First-principles data

Formula	Space group	Theory	Result
beta-Tl₄CrI₆	-	r2SCAN+U+rVV10	size of the spin moment per chromium atom with spin-orbit interaction included 3.74 μ_B
HfCoIrIn intermetallic	F-43m, #216	r2SCAN meta-GGA	size of the spin moment per cobalt atom with spin-orbit interaction included 1.57 μ_B
AuU(PO₄)₂	C2/m, #12	r2SCAN+U	size of the spin moment per uranium atom with spin-orbit interaction included 0.82 μ_B
Ra3EuTa2O9	P-3m1	r2SCAN meta-GGA	size of the spin moment per europium atom with spin-orbit interaction included 6.47 μ_B; total spin moment M_spin with spin–orbit coupling (SOC) 6.95 μB per formula unit
Tl₂NpCl₄F₂	C2/m, #12	r2SCAN+rVV10	size of the spin moment per neptunium atom with spin-orbit interaction included 2.38 μ_B; total spin moment M_spin with spin–orbit coupling (SOC) 2.87 μB per formula unit
Bi2PdF8	C2/m	r2SCAN+rVV10	size of the spin moment per palladium atom with spin-orbit interaction included 1.42 μ_B
Rb₂U₂HfTe₆ (rubidium uranium hafnium telluride)	C2/m, #12	r2SCAN+rVV10	size of the spin moment per uranium atom with spin-orbit interaction included 2.56 μ_B; size of the spin moment per hafnium atom with spin-orbit interaction included 0.16 μ_B; total spin moment M_spin with spin–orbit coupling (SOC) 5.78 μB per formula unit
Ce2Pd9Sb3	Cmcm	r2SCAN meta-GGA	size of the spin moment per cerium atom with spin-orbit interaction included 0.94 μ_B
InTiTe₂ (indium titanium telluride)	R3m, #160	r2SCAN+rVV10	size of the spin moment per titanium atom with spin-orbit interaction included 0.88 μ_B
PbInTiBr₆ (lead indium titanium bromide)	P1, #1	r2SCAN+U+rVV10	size of the spin moment per titanium atom with spin-orbit interaction included 0.87 μ_B; total spin moment M_spin with spin–orbit coupling (SOC) 1.00 μB per formula unit
CuCr₂WO₈ (copper chromium tungsten oxide)	Cmmm, #65	r2SCAN+U	size of the spin moment per copper atom with spin-orbit interaction included 0.76 μ_B; size of the spin moment per chromium atom with spin-orbit interaction included 1.90 μ_B; total spin moment M_spin with spin–orbit coupling (SOC) 3.00 μB per formula unit
Cs₃YU₂Te₆ (cesium yttrium uranium telluride)	C2/m, #12	r2SCAN+rVV10	size of the spin moment per uranium atom with spin-orbit interaction included 2.65 μ_B; total spin moment M_spin with spin–orbit coupling (SOC) 5.78 μB per formula unit
V₂WMn intermetallic	F-43m, #216	r2SCAN meta-GGA	size of the spin moment per tungsten atom with spin-orbit interaction included 0.32 μ_B; size of the spin moment per manganese atom with spin-orbit interaction included 1.49 μ_B; total spin moment M_spin with spin–orbit coupling (SOC) 0.68 μB per formula unit
cesium neptunyl(VI) tetrachloride	I4/mmm, #139	r2SCAN+rVV10	size of the spin moment per neptunium atom with spin-orbit interaction included 0.76 μ_B; total spin moment M_spin with spin–orbit coupling (SOC) 0.94 μB per formula unit
FePt2Al4	R-3m	r2SCAN meta-GGA	size of the spin moment per iron atom with spin-orbit interaction included 2.26 μ_B
Sc4Co2Ir	R-3m	r2SCAN meta-GGA	size of the spin moment per cobalt atom with spin-orbit interaction included 1.02 μ_B
Li₂PuCl₈ (lithium plutonium chloride)	C2/m, #12	r2SCAN+rVV10	size of the spin moment per plutonium atom with spin-orbit interaction included 3.66 μ_B; total spin moment M_spin with spin–orbit coupling (SOC) 3.84 μB per formula unit
YICl	C2/m, #12	r2SCAN+rVV10	size of the spin moment per yttrium atom with spin-orbit interaction included 0.35 μ_B
UAsTe	P4/nmm, #129	r2SCAN+rVV10	size of the spin moment per uranium atom with spin-orbit interaction included 2.24 μ_B; total spin moment M_spin with spin–orbit coupling (SOC) 2.42 μB per formula unit
Ac₂PaPuN₆ (actinium protactinium plutonium nitride)	P2₁/c, #14	r2SCAN meta-GGA	size of the spin moment per plutonium atom with spin-orbit interaction included 1.24 μ_B
UNpSbN2	I4mm	r2SCAN meta-GGA	size of the spin moment per uranium atom with spin-orbit interaction included 1.01 μ_B; size of the spin moment per neptunium atom with spin-orbit interaction included 2.57 μ_B
Cs3PaPu2Te6	C2/m	r2SCAN+rVV10	size of the spin moment per protactinium atom with spin-orbit interaction included 1.09 μ_B; size of the spin moment per plutonium atom with spin-orbit interaction included 5.05 μ_B; total spin moment M_spin with spin–orbit coupling (SOC) 11.63 μB per formula unit
Ba4SrPu3O12	Im-3m	r2SCAN meta-GGA	size of the spin moment per plutonium atom with spin-orbit interaction included 2.74 μ_B; total spin moment M_spin with spin–orbit coupling (SOC) 9.52 μB per formula unit
Pb2FeO2BrCl	Cm	r2SCAN+U+rVV10	size of the spin moment per iron atom with spin-orbit interaction included 3.29 μ_B
ZnFeSn₂O₆ (zinc iron tin oxide)	P1, #1	r2SCAN+U	size of the spin moment per iron atom with spin-orbit interaction included 3.41 μ_B
TlAcMn₂O₆ (thallium actinium manganese oxide)	Imm2, #44	r2SCAN+U	size of the spin moment per manganese atom with spin-orbit interaction included 3.37 μ_B; total spin moment M_spin with spin–orbit coupling (SOC) 7.59 μB per formula unit
RbNaPu₂Cl₈ (rubidium sodium plutonium chloride)	P2/m, #10	r2SCAN+rVV10	size of the spin moment per plutonium atom with spin-orbit interaction included 4.51 μ_B
Hf₂Fe₃Ru intermetallic	P6₃/mmc, #194	r2SCAN meta-GGA	size of the spin moment per hafnium atom with spin-orbit interaction included 0.44 μ_B; size of the spin moment per iron atom with spin-orbit interaction included 2.53 μ_B; size of the spin moment per ruthenium atom with spin-orbit interaction included 0.48 μ_B; total spin moment M_spin with spin–orbit coupling (SOC) 6.15 μB per formula unit
MgTiSn(PO₄)₃	R3c, #161	r2SCAN+U	size of the spin moment per titanium atom with spin-orbit interaction included 0.71 μ_B; total spin moment M_spin with spin–orbit coupling (SOC) 1.00 μB per formula unit
ZrTaMn intermetallic	Imma, #74	r2SCAN meta-GGA	size of the spin moment per manganese atom with spin-orbit interaction included 2.94 μ_B
RhCu6Au2	P6/mmm	r2SCAN meta-GGA	size of the spin moment per rhodium atom with spin-orbit interaction included 0.46 μ_B
NiPt₆Cu₅ intermetallic	P2/m, #10	r2SCAN meta-GGA	size of the spin moment per nickel atom with spin-orbit interaction included 1.09 μ_B; size of the spin moment per platinum atom with spin-orbit interaction included 0.13 μ_B; total spin moment M_spin with spin–orbit coupling (SOC) 1.92 μB per formula unit